Computed values

When B1 Ga2 Mn1 Ti1 Y2 [Cm] is calculated with DFT (r2SCAN), the ⟨dNN⟩ for Mn is 2.016 Å and the ⟨dNN⟩ for Ti is 2.110 Å.